Computed values

Formula & Case & Method & Remark & Result \\
\hline
AlN(0001), with NH2 on three in four of the top Al atoms and NH3 on the rest & band of the wag of NH2 bonded to Al (mixed with the torsion of NH2 bonded to Al; motion of the slab's own bonds; the 3rd highest in wavenumber of 3 such; 6 modes per cell), 1.0 nm² cell & r²SCAN+rVV10 & not checked against measurements; the slab has an unscreened polarization field & integrated IR absorption intensity per cell, polarised along the surface normal 2.9 km/mol \\
hydroxylated monoclinic HfO$_2$(-111) with terminal and bridging OH densities of 2.3 and 2.3 nm⁻² respectively & band of the O-H stretch of weakly hydrogen-bonded OH bonded to Hf (the higher in wavenumber of 2 such; one mode per cell) at the reacting site after the step O-H* + HfI4 → O-HfI3* + HI, 1.3 nm² cell & PBEsol & not checked against measurements; the product may have lower forms & integrated IR absorption intensity per cell, polarised along the surface normal 16 km/mol \\
otherwise hydrogen-covered silicon (110) face & band of the Si-Si stretch of SiH2 bonded to two Si (mixed with the Si-Si stretch of SiH3 bonded to Si; motion of the slab's own bonds; one mode per cell) at the reacting site before the step Si2H5* → SiH* + SiH4(g) (at two bonded surface atoms (Si-Si2H5 and Si-H)), 1.3 nm² cell & PBEsol & not checked against measurements; less sure, as it couples to atoms that were held; rough, from few k-points & in-plane infrared intensity I$_x$ + I$_y$ per cell 11 km/mol \\
Q³ α-cristobalite SiO$_2$(101) surface (4.9 SiOH nm⁻²) & band of the bend of CH bonded to two C (mixed with the skeletal bend at C bonded to two C and Si; the 6th highest in wavenumber of 7 such; one mode per cell) at the reacting site after the step O-H* + SiPh(OMe)3 → O-SiPh(OMe)2* + MeOH, 1.6 nm² cell & PBEsol & not checked against measurements; the product may have lower forms; rough, from few k-points & in-plane infrared intensity I$_x$ + I$_y$ per cell 23 km/mol \\
β-phase Si$_3$N$_4$ (0001) surface with areal densities of 6.0 NH$_2$/nm² and 6.0 NH/nm² & band of the torsion of CH3 bonded to N (mixed with the rock of CH3 bonded to N; the higher in wavenumber of 2 such; 2 modes per cell) at the reacting site after the step N-H* + HfCp(NMe2)3 → N-Hf(C5H5)(NMe2)2* + HNMe2, 1.5 nm² cell & r²SCAN+rVV10 & not checked against measurements; the product may have lower forms; less sure, as it couples to atoms that were held & integrated IR absorption intensity per cell, polarised along the surface normal 9.7 km/mol \\
H-covered Ge(001)-2×1, with its top layer of Si & band of the scissor of SiH2 bonded to two Ge (2 modes per cell) at the reacting site before the step H* + H* → H2(g) (with both atoms from the first of two neighbouring top atoms that aren't dimerised (SiH-H and SiH-H); each site atom also has an outer H), 2.6 nm² cell & r²SCAN+rVV10 & not checked against measurements; this method's intensities are noisy on Si and Ge, and weak ones by twofold or more & integrated IR absorption intensity per cell, polarised along the surface normal 41 km/mol \\
OH-terminated α-Al$_2$O$_3$(0001) with 15.3 bridging OH nm⁻² & band of the symmetric C-H stretch of CH3 bonded to C (2 modes per cell) at the reacting site after the step O-H* + Hf(MeCp)2Me(OMe) → O-Hf(MeCp)2(OMe)* + CH4, 1.4 nm² cell & rev-vdW-DF2 & not checked against measurements; the product may have lower forms & integrated IR absorption intensity per cell, polarised along the surface normal 0.8 km/mol \\
hydroxylated MgO(111), with 13.1 bridging OH per nm² & band of the bend of OH bonded to three Mg (the higher in wavenumber of 2 such; 4 modes per cell) at the reacting site after the step O-H* + HfCl4 → O-HfCl3* + HCl, 0.9 nm² cell & rev-vdW-DF2 & not checked against measurements; the product may have lower forms & integrated IR absorption intensity per cell, polarised along the surface normal 50 km/mol \\
4H-SiC(0001) slab with one OH adsorbed on every first-layer Si atom & band of the Si-O stretch of OH bonded to Si (mixed with the motion of the slab's own bonds; the lower in wavenumber of 2 such; 11 modes per cell), 1.0 nm² cell & rev-vdW-DF2 & not checked against measurements; an idealized termination & integrated IR absorption intensity per cell, polarised along the surface normal 0.0 km/mol \\
bare GaAs(110) & band of the Hf-Cl stretch of Cl bonded to Hf (the lower in wavenumber of 2 such; 2 modes per cell) at the reacting site after the step HfCl4 → HfCl3* + Cl*, 1.4 nm² cell & r²SCAN+rVV10 & not checked against measurements; the product may have lower forms & integrated IR absorption intensity per cell, polarised along the surface normal 0.5 km/mol \\
hydroxylated (111) facet of bixbyite-structured In$_2$O$_3$ with 3.4 bridged OH groups/nm² & band of the skeletal bend at Si bonded to three C and O (mixed with the skeletal bend at In bonded to six O; the lower in wavenumber of 2 such; one mode per cell) at the reacting site after the step O-H* + SiMe3(NMe2) → O-SiMe3* + HNMe2, 1.8 nm² cell & PBEsol & not checked against measurements; the product may have lower forms; less sure, as it couples to atoms that were held & integrated IR absorption intensity per cell, polarised along the surface normal 1.8 km/mol \\